Q: What does BEEF-vdW on rev-vdW-DF2 geometries give for an ordered monolayer of the carboxylic acid C7H5F9O2 (R-COOH → RCOO* + H*, R = 1H,1H,2H,2H-perfluorohexyl, H* on a surface anion) on clean AlN(10-10) surface (grafting density 2.59 molecules/nm², 2 per simulation cell) (remark: this kind of calculation missed its lab check; such changes were mostly too negative)?
A: The ΔΦ (vacuum level shift, no band bending) is -0.04 eV.

Task: estimate the r2SCAN+rVV10//rev-vdW-DF2 result for the Ru(acac)2(CO)2* → Ru(CH3C(O)CHC(CH2)O)(acac)(CO)2* + H* step on ruthenium (0001) bearing 13.2 adsorbed Al atoms per nm² (1.59 nm² cell, acac: acetylacetonate) (remark: the same calculation in rev-vdW-DF2 missed its lab check on clean surfaces' barriers; the surface itself rearranges; the search may have missed a lower arrangement of the layer).
Answer: activation energy from the adsorbed reactant 1.59 eV

Task: estimate the DFT-r2SCAN result for an O atom (bonded to 3 Ga and 1 Zn; 3.38 Å from the defect) at an O vacancy (charge +2; the missing O was bonded to 2 Ga and 1 Zn; nearest metals Ga at 1.8 Å, Zn at 2.4 Å, Ga at 2.5 Å, Ga at 3.2 Å and Ga at 3.5 Å) in amorphous Ga-Zn oxide (Ga:Zn = 5:1) (remark: not checked against measurements; a learned potential made the glass; without the cell's charged background, about 0.2 eV higher per unit of positive charge; with the core hole its sign may differ).
Answer: initial-state ΔBE(O 1s) vs. the O mean in the defect-free film 0.28 eV and ΔE_B(O 1s, initial state) with respect to the same site in the defect-free cell 0.34 eV

Task: estimate the DFT-r2SCAN result for a complex of a hafnium dopant on a lanthanum site and a fluorine dopant on an oxygen site in A-lanthanum oxide (defect charge +2, at the O position coordinated by 6 lanthanum atoms at 2.73 Å) (remark: such values missed their lab check).
Answer: initial-state contribution to the O 1s XPS binding-energy shift from the pristine crystal, averaged over 2 atoms 2.1 Å from the defect centre 0.29 eV, initial-state contribution to the O 1s XPS binding-energy shift from the pristine crystal, averaged over 2 atoms 2.6 Å from the defect centre 0.34 eV, O 1s XPS binding energy shift from the pristine host (initial-state approximation, one atom 3.3 Å away from the defect center) 0.31 eV, O 1s XPS binding energy shift from the pristine host (initial-state approximation, one atom 3.6 Å away from the defect center) 0.48 eV, O 1s XPS binding energy shift from the pristine host (initial-state approximation, one atom 3.7 Å away from the defect center) 0.22 eV and initial-state contribution to the O 1s XPS binding-energy shift from the pristine crystal, averaged over 2 atoms 4.2 Å from the defect centre 0.18 eV

Q: What does DFT-r2SCAN give for interstitial H at the C core of the 90° Shockley partial in SiC [F-43m] (Burgers vector 1/6⟨112⟩, line along ⟨110⟩, glide plane (111), core structure: glide set, with the double-period reconstruction, one defect per 12.3 Å of line)?
A: The shortest interatomic distance to H at the core in charge state 0 is 1.09 Å, the q_Löwdin(H) at the dislocation core, defect charge q = 0 is 0.17 e, the Hirshfeld μ(H), core site, charge state 0 is 0.02 Bohr magnetons, the core-centre distance of the minimum-energy site, charge 0 is 1.4 Å and the excess Voronoi volume of its most stable site in the clean dislocation core, for charge state 0 is -0.4 %.

Q: What does HSE06 on r2SCAN geometries give for an In atom (neighbours O at 2.09, 2.19, 2.26 and 2.30 Å; nearest metal Zn at 2.90 Å; 1.79 Å from the defect) with the most spin in its sphere at an O vacancy with one H 2.4 Å away (charge 0; as H on metal; the missing O was bonded to 2 In and 2 Zn; the metals nearest to the vacant site are In at 1.8 Å, In at 2.0 Å, In at 2.5 Å, Zn at 2.5 Å and Zn at 2.8 Å) in In-Ga-Zn oxide (amorphous, 5:1:6 metal atomic ratio) (remark: not checked against measurements; a learned potential made the glass; it may ionize in a larger cell; this method's Ga and In couplings were 30 to 70% too small in two measured radicals; the isotropic part lacks core polarization; this form is never the stable one in HSE06)?
A: The A_iso(¹¹⁵In) is 2856 MHz, the ¹¹⁵In hyperfine interaction along the principal axis of weakest coupling is 2786 MHz, the principal ¹¹⁵In hyperfine coupling constant of intermediate magnitude is 2792 MHz and the ¹¹⁵In hyperfine coupling tensor principal component (largest in magnitude) is 2990 MHz.

Q: What does rev-vdW-DF2//r2SCAN+rVV10 give for the etch step (*O)2Si(OH)2 + H2O(g) + H2O(g) → (*O)Si(OH)3 + *OH + H2O(g) (H2O breaking the Si-O back bond, with a second H2O as the proton's relay; once the site has reacted with 1 H2O) on α-quartz SiO2(10-10) with 7.6 vicinal silanols per nm² (1.31 nm² cell) (remark: not checked against measurements; a better way to the gas may need less)?
A: The energy required to desorb the volatile reaction product is 0.45 eV.

Task: estimate the LAK on r2SCAN geometries result for a Ga atom (neighbours O at 1.83, 1.84, 1.88 and 1.95 Å; nearest metal Zn at 3.08 Å; 2.71 Å from the defect) at an O vacancy (charge +2; the missing O was bonded to 2 Ga and 1 Zn; nearest metals Ga at 1.9 Å, Zn at 2.0 Å, Ga at 2.7 Å, Ga at 3.3 Å and Zn at 3.4 Å) in amorphous Ga-Zn oxide (Ga:Zn = 1:1) (remark: such values missed their lab check; a learned potential made the glass).
Answer: C_Q(⁷¹Ga) 20.0 MHz and η_Q 0.64

Task: estimate the DFT (LDA) result for calcium- and hafnium-codoped wurtzite GaN, with 16.7% and 16.7% of cation sites occupied, respectively ((0001) film with ε_xx = ε_yy = -2% in the film plane, one Ga32Ca8Hf8N48 SQS supercell, all dipoles reversed together via the layered hexagonal structure) (remark: not checked against measurements).
Answer: transition-state energy for polarization switching, relative to the initial polar state 412.7 meV per formula unit, energy difference between the reversed and initial states at fixed dopant positions -2.3 meV per formula unit and half the switched polarization along c 126.7 μC cm⁻²

Q: What does r2SCAN+rVV10 give for one S atom on an unsupported monolayer of h-BN perforated by a six-atom, one-ring pore with 6 singly H-capped rim atoms (in its as-landed position)?
A: The total m_spin is 0.00 Bohr magnetons.

Q: What does r2SCAN with semicore states give for an O atom (bonded to 1 In and 3 Zn at 1.98 to 2.13 Å) in amorphous ternary oxide containing indium and zinc in a mole ratio of 1 to 3 (defect-free quenched configuration #5) (remark: such values missed their lab check; a learned potential made the glass)?
A: The nuclear quadrupole coupling constant C_Q of ¹⁷O is -3.69 MHz.

Task: estimate the PBEsol on r2SCAN geometries result for Mg on Si's site (3.2 Å into the amorphous SiO2 from the electrode's outer plane; nearest its centre are Mg at 0.0 Å, O at 1.8 Å and O at 2.0 Å) in a stack of Mo(110)/amorphous SiO2/Mo(110) with an excess of 1.8 O atoms nm⁻² (remark: atoms' shifts narrowly missed their lab check; one small model of the interface; the stack has a lower, rebuilt form; includes a wider rearrangement of the stack).
Answer: initial-state O 1s BE with the defect minus that without it, for one atom 1.8 Å from the defect center -1.42 eV, initial-state ΔBE(O 1s) due to the defect (single atom, lower ΔBE of 2 site types 2.0 Å from defect center) 0.15 eV, initial-state O 1s core-level shift (CLS) in binding energy due to the defect for a single atom at 2.0 Å from its centre (higher in value of 2 inequivalent sites there) 0.23 eV, initial-state Si 2p BE with the defect minus that without it, for one atom 2.9 Å from the defect center -0.17 eV, initial-state Si 2p BE with the defect minus that without it, for one atom 3.0 Å from the defect center -0.74 eV and initial-state O 1s BE with the defect minus that without it, for one atom 3.1 Å from the defect center 0.17 eV

Q: What does r2SCAN+rVV10 give for the band of the rock of CH3 bonded to C (mixed with the rock of CH2 bonded to C and O; the highest in wavenumber of 3 such; 3 modes per cell) at the reacting site after the step O-H* + Si(OEt)4 → O-Si(OEt)3* + EtOH on amorphous InGaZnO4 with 6.9 OH per nm² (1.2 nm² cell) (remark: one small patch, and a learned potential made the glass; the product may have lower forms)?
A: The contrib. of named motion to band is 43 %.

Task: estimate the DFT-r2SCAN result for a Ga atom (bonded to 5 O; 3.88 Å from the defect) at an O vacancy (charge 0; the missing O was bonded to 1 In, 2 Ga and 1 Zn; nearest metals In at 1.6 Å, Ga at 2.0 Å, Zn at 2.1 Å, Ga at 2.2 Å and Zn at 3.6 Å) in In-Ga-Zn oxide (amorphous, 1:3:2 metal atomic ratio) (remark: not checked against measurements; a learned potential made the glass; with the core hole its sign may differ).
Answer: initial-state ΔBE(Ga 1s) vs. the Ga mean in the defect-free film 0.20 eV and ΔE_B(Ga 1s, initial state) with respect to the same site in the defect-free cell 0.19 eV

Q: What does r2SCAN ΔSCF on r2SCAN+rVV10 geometries give for a surface O atom (bonded to H and Si, and to Ga of the adsorbate; donating an H bond to N; level with the adsorbate-free surface's top heavy atom) beside intact adsorbed GaEt3 on β-Si3N4 (0001) with surface densities of 6.0 nm⁻² for OH and 6.0 nm⁻² for NH (adsorbed at an areal density of 0.67/nm²) (remark: its lab check passed, but had no case like this; the surface is metastable, as it has a lower form)?
A: The O 1s binding energy (referenced to the vacuum level of the adsorbate-free surface, calibrated to one measured line) is 537.98 eV.

Q: What does transition-state theory on HSE06-D3(BJ)//r2SCAN+rVV10 give for the ligand transfer F* + SiBr4 → Br* + SiFBr3, which hands Br to a top Hf atom (originally bonded to 6 F) on amorphous form of HfF4 (cell area 1.39 nm²) (remark: r2SCAN+rVV10 missed its lab check on barriers; one site of one small amorphous model)?
A: The log10 of the rate per vacant site in s⁻¹ for barrier crossing from the gas phase, 1 Torr and 150 °C is -2.4, the log10 of the rate per vacant site in s⁻¹ for barrier crossing from the gas phase, 1 Torr and 250 °C is -2.0, the log10 of the rate per vacant site in s⁻¹ for barrier crossing from the gas phase, 1 Torr and 350 °C is -1.8, the lg(k/s⁻¹) at 150 °C, reactant already adsorbed is 3.2, the lg(k/s⁻¹) at 250 °C, reactant already adsorbed is 4.8 and the lg(k/s⁻¹) at 350 °C, reactant already adsorbed is 6.0.

Q: What does DFT-r2SCAN give for Al3Sc [Pm-3m] (L12 structure, in hydrostatic tension) (remark: past the first instability in r2SCAN)?
A: The shortest Al–Al bond length at peak stress among bonds present in the unstrained crystal is 3.29 Å, the largest separation of initially neighboring aluminum atoms at the highest stress reached is 3.29 Å, the minimum Al–Sc distance at maximum stress among atoms that are neighbors in the unstrained crystal is 3.29 Å and the max. Al-Sc interatomic distance at max. stress (zero-strain neighbor list) is 3.29 Å.

Q: What does DFT-HSE06 give for a complex of a tantalum dopant on a hafnium site and a lanthanum dopant on a hafnium site in baddeleyite-type hafnium oxide (spin-1/2 center with charge -1 and roughly C1 symmetry)?
A: The summed spin population Σρ(Hf) is 0.07 electrons, the summed spin population Σρ(La) is 0.00 electrons, the summed spin population Σρ(O) is 0.25 electrons and the summed spin population Σρ(Ta) is 0.67 electrons.

Task: estimate the DFT-r2SCAN result for Mg on In's site next to Si on In's site in zinc-blende InP [F-43m] (charge 0, Cs symmetry, atom: the defect's Si, with 4 P as neighbours) (remark: further local modes may be missing).
Answer: ω_E (stiffest axis, all other atoms clamped) 353 1/cm, Einstein wavenumber along the intermediate principal axis (all other atoms fixed) 337 1/cm and lowest principal Einstein frequency of the atom with the rest of the lattice held fixed 334 1/cm

Task: estimate the r2SCAN ΔSCF on HSE06 geometries result for a Si atom (bonded to 2 Si at 2.34 to 2.42 Å and 1 Ge at 2.42 Å; 2.0 Å from the defect's centre; 6.4 Å into the Si0.5Ge0.5 from the interface) at a Si vacancy (charge -2; 7.7 Å into the Si0.5Ge0.5 from the interface) in a stack of fully strained Si0.5Ge0.5 on Si(001) (remark: atoms' shifts narrowly missed their lab check; one small model of the interface; not converged with the cell's size; the frozen core made Si's shifts 12% too large in test molecules).
Answer: Si 2p binding energy minus its average over interior sites of the Si0.5Ge0.5 without the defect -0.98 eV

Q: What does r2SCAN+rVV10 give for the removal of one surface atom as H2O(g) on initially clean rutile GeO2(110) with 2.8 adsorbed HF molecules per nm² (cell area 1.07 nm²) (remark: not checked against measurements; an upper bound; sensitive to the slab's thickness)?
A: The minimum removal energy over the sites sampled, any ligands coming from the surface is 3.50 eV.

Task: estimate the LAK on r2SCAN geometries result for an O atom (bonded to 2 Ga and 1 Zn; 3.37 Å from the defect) at interstitial H (charge +1; as a hydroxyl; nearest metals Ga at 2.4 Å, Zn at 2.5 Å, In at 2.6 Å, In at 2.8 Å and Zn at 3.4 Å) in In-Ga-Zn oxide (amorphous, 1:4:1 metal atomic ratio) (remark: such values missed their lab check; a learned potential made the glass).
Answer: nuclear quadrupole coupling constant C_Q of ¹⁷O 5.44 MHz

Q: What does LAK on r2SCAN geometries give for an O atom (bonded to 2 In and 1 Ga; to 1 In and 2 Ga without the defect; 3.30 Å from the defect) at an O vacancy with one H 4.3 Å away (charge +1; as H on metal; the missing O was bonded to 1 In and 2 Ga; the metals nearest to the vacant site are Ga at 1.9 Å, In at 2.0 Å, Ga at 2.3 Å, In at 2.9 Å and Ga at 3.5 Å) in amorphous ternary oxide containing indium and gallium in a mole ratio of 1 to 2 (remark: such values missed their lab check; a learned potential made the glass)?
A: The nuclear quadrupole coupling constant C_Q of ¹⁷O is 5.06 MHz.

Task: estimate the r2SCAN+rVV10 result for the ligand transfer F* + AlCl2(CH3) → Cl* + AlFCl(CH3), which hands Cl to a top Al atom (originally bonded to 3 O and 3 F) on fluorinated α-Al2O3(0001), with 15.3 F per nm² (1.37 nm² cell) (remark: not checked against measurements; a surface atom is also pulled from its site; the product has a lower form).
Answer: E_rxn, isolated reactants to isolated products 2.63 eV and reaction energy of the product desorption step 1.83 eV

Task: estimate the binary-encounter-Bethe (BEB) theory on G0W0 levels//ωB97X-D3(BJ) result for gaseous BF3(NCMe) (name: (acetonitrile)trifluoroboron) (remark: not checked against measurements).
Answer: incident electron energy at maximum ionization cross section 101 eV

Q: What does LC-ωPBE-D3(BJ)/SMD//B3LYP-D4 give for wet-chemical oxidation of the Ge-Ge bond in the germanium model cluster GeH(OH)2-GeH3 by aqueous H2O2 containing F⁻ (stepwise oxidation by 1 molar preassociated etchant with 3 added explicit waters) (remark: this method missed its lab check; ωB97M-V's barriers for Ge and SiGe are far above those from measured etch rates)?
A: The maximum Gibbs energy rise from the reactants or any minimum to a later transition state at 25 °C is 153.8 kJ mol⁻¹ and the log10 k (Eyring, per bond, k in s⁻¹, 25 °C, 1 M preassociated etchant) is -14.1.

Task: estimate the DFT-r2SCAN result for Mg migration by the vacancy mechanism in NbB2 [P6/mmm] (on Nb's site, paired with a vacancy of Nb) (remark: not checked against measurements; the ideal crystal is unstable in this method; activation energies built on it missed their lab check).
Answer: barrier to migration parallel to the (001) plane 6.23 eV, upper bound on the 3D migration barrier 8.55 eV and highest saddle-point energy for solute jumps, relative to the most stable solute–vacancy pair 2.84 eV

Q: What does PBE0-D4//rev-vdW-DF2 give for solid Fe(C13H9)(C5H5) (C13H9 has SMILES c1ccc2c(c1)cc1cccc[c-]12) (molecular crystal, space group Cmc21, 2 formula units per primitive cell) (remark: the same calculation in rev-vdW-DF2 missed its lab check on differences between like compounds)?
A: The vibrationless sublimation energy Δ_subE at 0 K is 103.9 kJ mol⁻¹, the Δ_subH at 298 K is 98.1 kJ mol⁻¹ and the static sublimation energy (D4 dispersion term only) is 109.6 kJ mol⁻¹.

Task: estimate the r2SCAN on r2SCAN+rVV10 geometries result for the reaction Si-C + HBr → Si-Br + H-C of one molecule with one Si-C bond in a-SiOC (9 at.% C, H-free, Si42C10O64 supercell) (scission of one typical 1.89 Å bond, first shell of attacked Si: 3 O + 1 C, of departing C: 4 Si, Si–C–Si angles involving this bond 107°, 114° and 117°) (remark: the same calculation in r2SCAN+rVV10 missed its lab check on reaction energies; the glass is a bond-switching model; the molecule splits at another bond first).
Answer: reaction energy ΔE referenced to the isolated molecule and the bare glass, negative if favorable 2.70 eV

Task: estimate the DFT-HSE06 result for zinc on a lattice site in cubic diamond (carbon) (charge -1, spin 1/2, about C3v symmetry, nucleus: C with 3 C at 1.49 to 1.51 Å and 1 Zn at 1.78 Å, 2.93 Å from the atom with the most spin, mean of 3 alike).
Answer: carbon-13 contact hyperfine coupling 6.11 MHz, ¹³C anisotropic hyperfine parameter b (A∥ = a + 2b) 6.25 MHz, N↑ − N↓ in the atom's Voronoi cell 0.047 electrons, integrated s spin density inside the atomic PAW sphere 0.002 electrons and PAW-sphere p spin population of the atom 0.031 electrons

Task: estimate the HSE06 on r2SCAN geometries result for an In atom (bonded to 5 O; 3.93 Å from the defect) at an O vacancy (charge +2; the missing O was bonded to 3 In and 1 Zn; nearest metals Zn at 2.0 Å, In at 2.4 Å, In at 2.5 Å, In at 2.6 Å and In at 3.3 Å) in amorphous ternary oxide containing indium and zinc in a mole ratio of 2 to 1 (remark: such values missed their lab check, which had only other elements; a learned potential made the glass).
Answer: ¹¹⁵In C_Q 226 MHz

Q: What does DFT-r2SCAN give for a complex of a manganese dopant on a gallium site and a lithium dopant on a gallium site in gallium nitride (charge -1, Cs symmetry, local vibrational mode: the 4th highest of 7, in a phonon gap)?
A: The mode kinetic energy fraction on the defect Li is 0.30, the fractional contribution to the kinetic energy of the mode from one nitrogen atom located 2.00 Å from the defect lithium is 0.18, the fractional contribution to the kinetic energy of the mode from one nitrogen atom located 1.99 Å from the defect lithium is 0.17, the fractional contribution of a nearby gallium atom to the kinetic energy of the mode (greater of 2 such contributions) is 0.06, the normalised kinetic energy distribution (KED) weight of the Ga atom contributing less to the mode out of 2 nearby is 0.06 and the angle between the c axis and the displacement of the defect Li atom is 87 degrees.